DFT results

Compound & Symmetry & Case & Functional & Result \\
\hline
NiB & Cmcm & (111) surface, slab: large & RPBE & RPBE ΔE_ads(*H) -0.28 eV \\
Ag3BiS3 & R3c & (10-11) surface & r²SCAN & γ_surf 0.3 J/m2 \\